Simulation summary

crystal	symmetry	case	theory	result
bixbyite In2O3	Ia-3	N on O's site, charge 0, spin 1/2, about C1 symmetry	DD-PBE0 on HSE06 geometries	total spin population on the In atoms 0.00 electrons; total spin population on the N atoms 0.83 electrons; total spin population on the O atoms 0.17 electrons
zinc-blende InP	F-43m	interstitial P, charge 0, spin 1/2, about Cs symmetry	DD-PBE0 on HSE06 geometries	total spin population on the In atoms 0.11 electrons; total spin population on the P atoms 0.89 electrons
diamond cubic elemental silicon	-	In-O pair (In_Si–O_i), 0 charge state, S = 1/2, symmetry close to Cs	PBEsol on HSE06 geometries	total spin population on the In atoms 0.10 electrons; total spin population on the O atoms 0.03 electrons; total spin population on the Si atoms 0.87 electrons